Calculated properties

[HSE06] RhNi4Cu4 [I4/mmm], (001) surface, 3.5 Å film: density of states within about 0.2 eV of the Fermi level = 0.287 states/eV per atom, spin polarisation near the Fermi level = -3.99 %, largest spin moment on one atom = 0.919 μB
[PBEsol] NiCo5Mn4 [P4/mmm], neutral Ni vacancy, 40 atoms/cell: density of states within about 0.4 eV of the Fermi level = 1.188 states/eV per atom, spin polarisation near the Fermi level = 29.57 %, net spin moment of the cell = 66.63 μB, largest spin moment on one atom = 2.769 μB
[HSE06] Al3GaZn4Y2 [P-4m2], neutral Y vacancy, 30-atom simulation cell, with respect to the elemental phases (remark: doubtful: it includes the strain energy of another functional's geometry): formation energy = 4.04 eV
[PBEsol] PdAl [P213], (110) surface, 6.9 Å film: work function = 4.60 eV